DFT-PBE run on Pb₅SnS₄Se₂ (space group C2/m), [010] axis strained uniaxially by -1.5% finished: lattice constant a = 22.30 Å, lattice constant b = 4.217 Å, lattice constant c = 7.439 Å, density = 7.235 g/cm³, mean distance to the nearest neighbour = 2.994 Å, shortest distance from Pb to its first shell of neighbours = 2.990 Å